Computed values

LDA on r2SCAN+rVV10 geometries predicts that an O vacancy at the 180° domain wall on (100) in polar orthorhombic (Pca2₁) Hf0.5Zr0.5O2 (same sign of tetragonal distortion in both domains, no polar-layer offset, cations layered along [001], defect of charge 0 at fractional coordinates (0.25, 0.75, 0.25) of the paraelectric parent, 3-coordinated oxygen site, wall area 51 Å² per defect, oxygen stays within its cation tetrahedron as the wall moves) (remark: not checked against measurements; the wall slides freely from some places; the fixed cell favours places midway through a step; depends on the cell's width) has a domain-wall step barrier through the defect, easier direction of 0.038 eV, a ΔE‡ of the domain-wall step through the defect, harder direction of 0.042 eV, an overall DW propagation barrier across the defect site (easier direction) of 0.382 eV and a highest overall energy barrier for domain-wall motion past the defect in the harder direction of 0.389 eV.
r2SCAN on r2SCAN+rVV10 geometries gives a vacancy of Zn at the 180° domain wall on (21-30) in wurtzite ZnO (an IDB* with a kink every 2½ cells, whose step moves those kinks, charge -2, one defect per 89 Å² of wall) (remark: not checked against measurements; uncorrected for its images' field, which can attract the wall) a domain-wall step barrier through the defect, easier direction of 0.152 eV, a ΔE‡ of the domain-wall step through the defect, harder direction of 0.152 eV, an overall DW propagation barrier across the defect site (easier direction) of 0.833 eV and a highest overall energy barrier for domain-wall motion past the defect in the harder direction of 0.971 eV.